Simulation summary

| Compound | Functional | Remark | Static dielectric constant ε_⊥ of the film perpendicular to its plane |
|---|---|---|---|
| R-3m YOF(0001)/Fm-3m TaC(100) junction | r²SCAN+rVV10 | this method missed its lab check | 11.3 |
| Fd-3m MgAl2O4(110)/Im-3m W(110) junction | r²SCAN+rVV10 | this method missed its lab check | 7.92 |
| I4_1/amd HfSiO4(110)/Fm-3m TiN(100) junction | r²SCAN+rVV10 | this method missed its lab check | 11.4 |
| P4_2/nmc HfO2(001) (distorted by relaxation)/Fm-3m NbN(100) junction | r²SCAN+rVV10 | this method missed its lab check | 18.7 |